Simulation summary

| Formula | Space group | Functional | Absolute RPA energy difference from the half-Heusler structure [meV/atom] |
|---|---|---|---|
| RhPdSb | P4/nmm, no. 129 | derived from the RPA on a second structure type (on r2SCAN's orbitals) | 159 |
| RhPdAs | P4/nmm, no. 129 | derived from the RPA on a second structure type (on r2SCAN's orbitals) | 115 |